Computed values

An In atom (bonded to 5 O; to 4 O without the defect; 2.92 Å from the defect) at interstitial H (charge -1; as a hydroxyl; nearest metals Ga at 2.3 Å, Zn at 2.4 Å, In at 2.9 Å, Zn at 3.1 Å and In at 3.3 Å) in amorphous oxide with a metal composition of In:Ga:Zn = 2:1:2 was studied in DFT (r2SCAN) (remark: not checked against measurements; a learned potential made the glass; the structure isn't a minimum in HSE06; metals trap two of the electrons, and in HSE06 such forms are almost never as stable as charge +1; includes a lasting rearrangement of the glass; without the cell's charged background, about 0.2 eV higher per unit of positive charge; with the core hole its sign may differ), where its initial-state In 1s core-level shift (CLS) from the mean In binding energy in the defect-free film equals 0.05 eV and its In 1s BE shift (initial state only, same atom, defective minus pristine) equals 0.38 eV.
Within r2SCAN+rVV10, one Cl2 molecule in amorphous-phase TiSi2O6 (at one cell's bottleneck, in a ring of 2 Ti, 4 Si and 6 O atoms, centred 2.27 Å from the nearest atom of the undisturbed glass, closest contact Cl to O 2.69 Å, at the transition state) (remark: a learned potential made the glass; bonds of the glass change; for the intact gas, which may also react with the glass) is found to have a highest harmonic frequency of the guest (host atoms fixed) of 530 cm⁻¹, an ω_harm of the guest (2nd highest mode, fixed host) of 260 cm⁻¹, a 3rd highest harmonic vibrational wavenumber of the guest in the rigid glass of 200 cm⁻¹, a 4th largest harmonic wavenumber of the guest species with the host immobilized of 180 cm⁻¹ and a 5th largest harmonic wavenumber of the guest species with the host immobilized of 130 cm⁻¹.
Within r2SCAN on r2SCAN+rVV10 geometries, a surface O atom (bonded to 2 Sn, and to Zn of the adsorbate; 0.7 Å below the adsorbate-free surface's top heavy atom) beside the adsorbed product of the step O-ZnEt* + H2O → O-Zn(OH)* + C2H6 (earlier: ZnEt2 binds at O-H and loses Et as C2H6) on hydroxylated rutile-phase SnO2(110) with 4.7 on-top OH and 4.7 bridging OH per square nanometre (at a coverage of 0.78/nm²) (remark: the product may have lower forms) is found to have a Q_Bader of O (ground state) of -1.26 e and a Bader charge of O with the core hole (hole charge included) of -0.78 e.
Within ωB97M-V//r2SCAN+rVV10, the reaction O-H* + AlCl3 → O-AlCl2* + HCl (first ligand exchange) on hydroxylated β-Ga2O3(010) with a terminal-OH coverage of 5.8 per nm² and a bridging-OH coverage of 5.8 per nm² (in-plane supercell area 1.37 nm²) (remark: not checked against measurements) is found to have an adsorption energy prior to reaction, negative for binding of -2.47 eV, an overall reaction energy, from separated reactants to separated products of -1.69 eV, an energy of reaction from isolated reactants to isolated products, at the best site identified of -2.49 eV, a reaction energy excluding product desorption (separated reactants to adsorbed products) of -2.05 eV and an E_des of the gaseous product of 0.35 eV.
A C atom (bonded to H, 2 C and Mg; C-C 1.37 to 1.48 Å, C-Mg 2.34 Å) of intact adsorbed MgCp2 on dehydrated a-SiO2 surface carrying free OH groups (1.4 per nm²) alongside strained, exposed Si atoms (at a coverage of 0.69/nm²) was studied in r2SCAN on r2SCAN+rVV10 geometries (remark: one small patch, and a learned potential made the glass; the surface is metastable, as it has a lower form; partly dissociated, with a bond stretched by over 18%; at best metastable, as a reacted form is lower), where its Q_Bader of C (ground state) equals -0.35 e.
the aqueous InF2(H2O)-OIn(OH)2(H2O) + HF reaction (In–O cleavage, In2O3 cluster model) (3 additional explicit waters, etchant concentration 1 mol/L, via initial coordination of the entering group to the metal) was studied in ωB97M-V/SMD//B3LYP-D4 (remark: this method missed its lab check; includes the metal's uptake of water; the metal may hold too few waters; forms with a further bridge, which can be much lower, were left out), where its electronic energy ΔE of the prereaction complex referenced to the free reactants equals -170.4 kJ mol⁻¹ and its relative electronic energy of TS1 (In–F bond forming, separated reactants = 0) equals -138.0 kJ mol⁻¹.
An In atom (bonded to 5 O; 3.85 Å from the defect) at an O vacancy with one H 2.7 Å away (charge -1; as H on metal; the missing O was bonded to 2 In and 1 Ga; the metals nearest to the vacant site are In at 1.5 Å, Ga at 1.7 Å, In at 2.9 Å, Zn at 3.2 Å and In at 3.3 Å) in amorphous oxide with a metal composition of In:Ga:Zn = 3:1:1 was studied in DFT (r2SCAN) (remark: such values missed their lab check, which had only other elements; a learned potential made the glass; metals trap two of the electrons, and in HSE06 such forms are almost never as stable as charge +1; includes a lasting rearrangement of the glass), where its ¹¹⁵In C_Q equals 319 MHz and its asymmetry parameter η of the electric field gradient tensor equals 0.48.
gaseous MoH2F3 (name: trifluorodihydridomolybdenum) was studied in binary-encounter-Bethe (BEB) theory on G0W0 levels//ωB97X-D3(BJ) (remark: not checked against measurements), where its total cross section for ionization by electron impact at 70 eV equals 8.65 Å², its total cross section for ionization by electron impact at 100 eV equals 9.04 Å², its total cross section for ionization by electron impact at 200 eV equals 8.02 Å², its total cross section for ionization by electron impact at 500 eV equals 5.17 Å² and its total cross section for ionization by electron impact at 1000 eV equals 3.26 Å².
An Er-on-B substitution in zinc-blende BN (μ_Er = 0 eV and μ_B = 0 eV, referenced to the elements) was studied in r2SCAN with HSE06 band edges (remark: not converged with the cell's size; the guest's 4f shell is frozen; not checked against measurements), where its formation energy in the +2 charge state with the Fermi level at the valence band maximum equals 8.85 eV, its formation energy in the 0 charge state with the Fermi level at the valence band maximum equals 9.37 eV and its defect formation energy at mid-gap equals 9.37 eV.
Within DFT-LDA, Pca2₁ HfO2 with 6.25% Ba on cation sites, compensated by vacancies on 3.12% of O sites (Hf30Ba2O62 SQS supercell, one configuration, matched to the polar phase's (111) plane at -2% biaxial strain, own lowest-energy orientation) (remark: not checked against measurements) is found to have a shortest edge length of the pseudo-cubic unit cell of 4.931 angstrom, an intermediate-length cell edge in the pseudocubic setting of 5.015 angstrom and a longest edge of the pseudocubic cell of 5.187 angstrom.
Within PBEsol ΔSCF on r2SCAN+rVV10 geometries, a C atom (bonded to 3 H and C; one of 2 alike) of intact adsorbed acetylacetone (enol) on fluorinated (001)-oriented m-HfO2 slab with 7.6 bridge-bonded F atoms per nm² (at a coverage of 0.95/nm²) (remark: its lab check passed, but had no case like this; one of several forms of this termination; the surface is metastable, as it has a lower form) is found to have a C 1s core ionization energy (relative to the vacuum level of the surface with no adsorbate, calibrated using one experimental peak) of 291.10 eV.
The ligand transfer F* + BI3 → I* + BFI2, which hands I to a top Zn atom (originally bonded to 4 F and 1 O) on fluorinated wurtzite ZnO(10-10) with 11.9 F/nm² (1.34 nm² slab cell) was studied in RPBE//r2SCAN+rVV10 (remark: r2SCAN+rVV10 missed its lab check on barriers; a higher saddle may lie on the way; the surface is metastable, as it has a lower form), where its ΔE‡ relative to the adsorbed state equals 0.21 eV, its energy of the transition state relative to the isolated reactants equals 0.44 eV and its transition-state energy relative to the adsorbed products equals 0.32 eV.
An isolated 0.17 nm thick (010) slab of orthorhombic PdSi (Pnma) (1 monolayer, 300 K, transport along [100]) was studied in PBEsol + non-self-consistent spin-orbit coupling on rescaled r2SCAN geometries (remark: not checked against measurements; as cut, the layer is separate chains rather than a bonded sheet; partly reconstructed from the ideal cut), where its Sharvin conductance per width G_Sh/W at a Fermi-level offset of -0.2 eV equals 2.84 G₀/nm, its Sharvin conductance per width G_Sh/W at a Fermi-level offset of -0.1 eV equals 2.61 G₀/nm, its Sharvin conductance per width G_Sh/W at a Fermi-level offset of +0.1 eV equals 1.68 G₀/nm and its Sharvin conductance per width G_Sh/W at a Fermi-level offset of +0.2 eV equals 1.33 G₀/nm.
Within optB86b-vdW on r2SCAN geometries, vacancy-mediated migration of Ir in cubic W (Pm-3n) (replacing tungsten, with a tungsten-site vacancy as its partner) (remark: the same calculation in r2SCAN missed its lab check on differences between solutes) is found to have an activation energy of diffusion with equilibrium vacancies of 6.62 eV and an extrinsic diffusion activation energy (fixed vacancy concentration) of 3.01 eV.
the gas-phase dissociative ionization e⁻ + MnCp(C2Me2)(CO) → MnCp(C2Me2) + CO⁺ + 2 e⁻ (C2Me2: 2-butyne) was studied in r2SCAN-D4//ωB97X-D3(BJ) (remark: not checked against measurements; a ground state's spin is unsure), where its thermochemical reaction threshold ΔE(0 K) equals 14.86 eV.
H2* → 2 H* on silicon-terminated NiSi2(111) precovered with 7.8 chlorine atoms per square nanometre (slab cell with a surface area of 1.15 nm²) was studied in rev-vdW-DF2 (remark: this method missed its lab check on clean surfaces' barriers; a stray imaginary mode, so a lower structure may lie near; DFT didn't follow the whole path; it binds differently on the clean surface), where its E_TS(covered) − E_TS(clean), both relative to the gas phase equals 0.33 eV.